DFT-r2SCAN gives Ga4AlP3As2 (No. 160) (+3% biaxial strain in the (10-10) plane) a volume of 22.2 Å^3/atom.

As measured, unstrained MgSe (rock salt, Fm-3m) has a refractive index of 2.44 (at 589 nm). As measured, unstrained MgSe (rock-salt, Fm-3m) has an electronic permittivity of 5.95. DFT (LDA) gives rock-salt MgSe (No. 225) (+2.4% uniaxial strain along [001]) a wavenumber of the lowest-lying optical phonon at the Brillouin zone centre (negative if imaginary) of 146.1 1/cm, a one-third of the trace of the high-frequency dielectric tensor of 6.720, a n_∞ (orientational average) of 2.592 and a birefringence n_∥ − n_⊥ relative to the optic axis of 0.018.

DFT-r2SCAN predicts that CaGeP2 (No. 122) has a calculated density of 3.146 g/cm3, a mean nearest-neighbour (NN) spacing of 2.455 Å, a cell length a of 6.682 Å, a unit-cell edge length c of 8.260 Å and a mean distance between the calcium site and the 4 closest atoms of 2.896 Å.

DFT-r2SCAN predicts that Al5SbAs4 (No. 71) has a DOS near E_F (about ±0.2 eV) of 0.307 states/eV per atom.